{"formula": "nitrogen vacancy near the Al₂SiO₅/GaN(0001) interface", "case": "0.8 Å into the GaN from interface 2, the N face, (000-1), of GaN against Al2SiO5", "xc": "DFT-HSE06", "remark": "one site in one model; shallow levels aren't counted; includes a wider rearrangement of the stack", "stable charge with the Fermi level at the VBM of GaN [e]": 3, "stable charge with the Fermi level at the CBM of GaN [e]": 1}
{"formula": "Si on Ga's site with added H near the interface of Al2O3 on GaN(0001)", "case": "6.1 Å into the GaN from interface 1, the Ga face, (0001), of GaN against Al2O3", "xc": "TASK", "remark": "one site in one model; shallow levels aren't counted; the passivant doesn't stay bonded at the defect", "stable charge with the Fermi level at the VBM of GaN [e]": 2, "stable charge with the Fermi level at the CBM of GaN [e]": 0.00}
{"formula": "dangling bond on a Si atom bonded to three N, with F added, near the interface of Si₃N₄ on the polar orientations of GaN", "case": "1.0 Å into the amorphous Si3N4 from interface 2, the N face, (000-1), of GaN against Si3N4", "xc": "HISS", "remark": "one site in one model; shallow levels aren't counted; a lower structure may be missing; the carrier is trapped on other atoms nearby", "stable charge with the Fermi level at the VBM of GaN [e]": 2, "stable charge with the Fermi level at the CBM of GaN [e]": 0.00}
{"formula": "C_N substitutional defect near the SiO₂/GaN interface, polar-face model", "case": "3.9 Å into the GaN from interface 1, the Ga face, (0001), of GaN against SiO2", "xc": "DFT-HSE06", "remark": "one site in one model; shallow levels aren't counted", "stable charge with the Fermi level at the VBM of GaN [e]": 1, "stable charge with the Fermi level at the CBM of GaN [e]": -1}